| Formula | Space group | Method | E_form [eV atom⁻¹] |
|---|---|---|---|
| Ta35AgTe5Se5 | No. 75 | r2SCAN+rVV10 | -0.2 |